[harmonic transition-state theory on RPBE//rev-vdW-DF2] reaction Ru(CH2CHCH2)2(cod)* → Ru(cyclo[CCH2CH2CHCHCH2CH2CH])(CH2CHCH2)2* + H* on Ru(0001) precovered with 7.5 CO per nm², 1.59 nm² cell, cod: 1,5-cyclooctadiene (remark: the barrier may be too high, as the path starts above the reactants' lowest state; any barrier to entering the layer is left out; may be too fast, as any rise to the separated fragments isn't counted): log10(s_r) at 300 °C, with s_r the reactive sticking coefficient without blocking by the layer = -39.1
[harmonic transition-state theory on r2SCAN+rVV10//rev-vdW-DF2] CH3OH(a) → CH3(a) + OH(a) on chlorine-precovered molybdenum (321) at 7.2 Cl nm⁻², lateral cell area: 1.11 nm² (remark: the same calculation in rev-vdW-DF2 missed its lab check on clean surfaces' barriers; any barrier to entering the layer is left out): log10(s_r) at 300 °C, with s_r the reactive sticking coefficient without blocking by the layer = -1.1
[harmonic transition-state theory on rev-vdW-DF2] reaction Ir(acac)(CO)2* → Ir(acac)(CO)* + CO* on Ir(211) precovered with 1.6 acac per nm², 1.82 nm² cell, acac: acetylacetonate (remark: this method missed its lab check on clean surfaces' barriers; the layer has a lower arrangement that the search missed; the layer rearranges into a higher form than its reference, and a lower one may exist; the search may have missed a lower arrangement of the layer; may be too fast, as any rise to the separated fragments isn't counted): log10(s_r) at 300 °C, with s_r the reactive sticking coefficient without blocking by the layer = 0.0